Sr2MgPd4Si3 in P-4m2 was studied in r²SCAN, where its plasma frequency equals 4.41 eV, its rms Fermi velocity ⟨v_F²⟩^(1/2) equals 5.17 ×10⁵ m/s, its ρ·λ equals 14.1 ×10⁻¹⁶ Ω m², its lowest plasma frequency ω_p equals 3.58 eV, its maximum plasma energy ħω_p equals 4.78 eV and its electrical resistivity times electron mean free path (ρ·λ) for transport along the best axis equals 11.7 ×10⁻¹⁶ Ω m².
Ba2La3S6 in C2/m, no. 12 was studied in r²SCAN+rVV10, where its real dielectric function ε_1(633 nm) equals 4.4 and its Im(ε) at 633 nm equals 0.92.
Within r²SCAN, ZrTaGa in Fmmm is found to have a shortest Ga–Ga distance of 2.62 Å, a minimum Ta–Ga interatomic distance of 2.76 Å and a shortest Zr–Zr distance of 2.79 Å.
Ba3In2 in I4/mmm, no. 139 was studied in r²SCAN, where its cell volume per atom equals 44.9 Å³ per atom.